Simulation summary

Within PBEsol on HSE06 geometries, Be on Ga's site next to interstitial F in wurtzite GaN [P63mc] (charge -1, spin 1/2, about Cs symmetry, nucleus: Ga with 4 N at 1.96 to 1.97 Å, 2.46 Å from the atom with the most spin) is found to have a CQ(⁶⁹Ga) of 4.37 MHz and a net unpaired spin inside the atomic Voronoi polyhedron of 0.007 electrons.
P at the Si position (P_Si) in Si2N2O [Cmc21, #36] (μ_tot(q = +1) = 0 μB, μ_tot(q = 0) = 1 μB) was studied in DD-r2SCAN (remark: one charge is never the lowest (negative U); the carrier changes its orbital on the way; from an extrapolated curve; such barriers missed their lab check, and real ones can be far lower), where its classical thermal barrier for electron capture from the 1D configuration-coordinate model, starting charge state +1 equals 0.08 eV, its non-radiative electron-capture barrier by Marcus theory, starting from charge state +1 equals 0.09 eV and its non-radiative hole-capture barrier by Marcus theory, starting from charge state 0 equals 1.16 eV.
Within HSE06 ΔSCF on r2SCAN geometries, Y at the Zr position neighboring Ge at the Zr position (Y_Zr–Ge_Zr) in monoclinic ZrO2 (charge -1, atom: Y with 7 O at 2.17 to 2.40 Å, part of the defect) (remark: such values missed their lab check, which had only other elements) is found to have an Y 3d binding energy minus that of yttrium substituting for zirconium in charge state -1 of 0.32 eV.
An ordered monolayer of the thiol C6H6S (R-SH → RS* + H*, R = phenyl, H* on a surface anion) on unmodified MgO (100) surface (4.55 molecules/nm², 2 per cell) was studied in r2SCAN+rVV10 on rev-vdW-DF2 geometries (remark: not checked against measurements; protons moved, so the layer isn't quite the equation's product), where its SAM formation energy per molecule vs the unfunctionalized surface and gas-phase precursor (negative if exothermic) equals -0.99 eV.